1. monoclinic HfAgCsSe2S (space group P21/m): r2SCAN+rVV10 cell volume per atom 26.8 A^3/atom
2. monoclinic InZn3LiS5 (space group C2): r2SCAN+rVV10 K_0 63 GPa
3. rhombohedral Zr8Y7N16(0001) (space group R-3m): PBEsol E_vac − E_F 6.56 eV
4. LaB2C2 (space group P4/mbm): r2SCAN+rVV10 calculated density 5.31 g/cm³, cohesive energy (E_coh) 6.99 eV/atom, DOS at E_F 0.177 per eV per atom
5. orthorhombic CuPd2B (space group Cmcm): r²SCAN calculated density 9.76 g/cm³, energy above the convex hull of competing phases 65 meV per atom, cohesive energy (E_coh) 4.71 eV/atom, DOS at E_F 0.28 per eV per atom
6. CrB-type YSi (space group Cmcm): r²SCAN elongation of the crystal's equilibrium form 1.12, flatness of the equilibrium crystal shape 1.05, area fraction of the dominant facet family in the Wulff shape 63 %, average surface energy γ_avg of the Wulff particle 1.17 J/m², E_f of a 5 nm nanoparticle -0.686 eV/atom, sphericity of the equilibrium crystal shape 0.89
7. cubic Zn5O2F6 (space group P4332): HSE06 computed VBM–CBM gap 4.05 eV
8. Sn7Nb12O44 (space group P-1), (100) surface: r²SCAN ionization potential (IP) 8.45 eV